Calculated properties

Within HSE06+BSE, Ca2Si3O8 (C2/m) is found to have a refractive index n at 589 nm with electron-hole interaction of 1.832.